Computed values

r²SCAN+rVV10 run on borophosphosilicate glass with three B and two P to 14 Si (modelled as Si28B6P4O75), reaction B-O + H2O → B-OH + H-O of one molecule with one B-O bond, at one 1.38 Å bond picked as typical, with the attacked B bonded to 3 O, and the leaving O to 1 B and 1 P at an angle of 142° to the bond, with the molecule beside it, before it reacts (remark: the glass is a bond-switching model) finished: net charge on the attacked B by Bader partitioning = 2.43 e, Bader charge of the leaving oxygen = -1.59 e, Bader charge on the O atom of the molecule = -1.25 e, Bader charge q(H) of the transferred atom = 0.63 e
r²SCAN+rVV10 run on amorphous SiBCN with 8% H (modelled as Si28B24N54C8H10), reaction B-N + H2 → B-H + H-N of one molecule with one B-N bond, at one 1.49 Å bond picked as typical, with the attacked B bonded to 2 N and 1 C, and the leaving N to 1 B and 2 Si at angles of 104° and 129° to the bond, in the product (remark: the glass is a bond-switching model) finished: net charge on the attacked B by Bader partitioning = 2.04 e, Bader charge of the leaving nitrogen = -2.02 e, atoms-in-molecules (AIM) net charge of the molecule's attacking hydrogen = -0.63 e, Bader charge q(H) of the transferred atom = 0.42 e